Computed values

When V_O near the a-ZrO2/a-Al2O3 interface (5.4 Å into the amorphous ZrO2 from interface 1, at a site bonded to 3 Zr) is calculated with TASK (remark: one site in one model; a metastable level in HSE06; the same calculation in HSE06 missed its lab check), the thermodynamic charge-state transition energy (+1/0) measured from the valence band top of amorphous ZrO2 is 3.67 eV.